DFT results

- amorphous GaZnO_x (Ga/Zn = 2/1), O atom (of a hydroxyl; neighbours Ga at 1.91 Å (which has 5 O), Zn at 1.94 Å (4 O); H at 0.975 Å; 0.97 Å from the defect) at interstitial H (charge +1; as a hydroxyl; nearest metals Zn at 2.3 Å, Ga at 2.4 Å, Ga at 2.9 Å, Zn at 3.0 Å and Ga at 3.1 Å), broadening of 1 eV, energy axis shifted so the ZnO peak matches experiment: LAK with a full core hole on r²SCAN geometries (remark: not checked against measurements; a learned potential made the glass; includes a lasting rearrangement of the glass) peak absorption cross section at the oxygen K edge (1st peak out of 2) 1.55 Mb, absolute height of the 2nd of 2 peaks in the oxygen K-edge absorption spectrum 0.62 Mb
- amorphous GaZnO_x (Ga/Zn = 5/1), O atom (neighbours Ga at 1.87 Å (which has 5 O), Ga at 1.93 Å (5 O), Ga at 1.95 Å (5 O)), defect-free, melt-quenched sample 3, broadened by 1 eV, energy scale aligned to the experimental peak of ZnO: r²SCAN with half a core hole (remark: not checked against measurements; a learned potential made the glass) peak absorption cross section at the oxygen K edge (1st peak out of 5) 1.11 Mb, absolute height of the 2nd of 5 peaks in the oxygen K-edge absorption spectrum 0.81 Mb, O K-edge XAS peak height (absolute cross section, 3rd of 5 peaks) 0.80 Mb, peak absorption cross section σ_peak at the oxygen K edge (4th peak out of 5) 0.78 Mb, peak absorption cross section σ_peak at the oxygen K edge (5th peak out of 5) 0.50 Mb